First-principles data

1. EtI adsorbed on bare Mo(110), 0.89 intact molecules per nm²: r²SCAN+rVV10 (remark: at best metastable, as a reacted form is lower in r2SCAN+rVV10) Bader net charge on the adsorbed molecule or its fragments -0.18 e, adsorption-induced work function change -0.90 eV
2. CHCO(ads) on O-precovered Ru(0001) with an O areal density of 11.8 × 10^14 cm⁻², in-plane cell area 1.02 nm²: rev-vdW-DF2 (remark: an adsorbed state may be short-lived) net adsorbate charge (Bader partitioning of the electron density) -0.06 e, work function change upon adsorption, ΔΦ -0.52 eV, maximum harmonic vibrational wavenumber of the adsorbate 2958 cm⁻¹